GeSb (Pm3̄m, no. 221) was studied in PBEsol, where its mean density of states in a window of roughly ±0.2 eV centred on EF equals 0.519 states/eV per atom and its mean Fermi velocity ⟨vF⟩ equals 14.53 10⁵ m/s.